Simulation summary

SrBiO2Cl [Cmcm], holes / r²SCAN with spin–orbit coupling / S at carrier concentration 1e+18 cm⁻³ and T = 300 K 691 uV/K / S at carrier concentration 1e+19 cm⁻³ and T = 300 K 492 uV/K / S at carrier concentration 1e+20 cm⁻³ and T = 300 K 294 uV/K / S at carrier concentration 1e+21 cm⁻³ and T = 300 K 96 uV/K